compound & symmetry & system & functional & remark & result \\
\hline
Cl$_{6}$NiZn & R$\bar{3}$, No. 148 & with the lattice vectors of NiCuCl$_{6}$ & DFT-PBEsol & - & calculated smallest direct gap 0.440 eV \\
Pb4SSeTe2 & Fmmm & - & DFT (r2SCAN) & doubtful & mean electron effective mass 0.16 m_e \\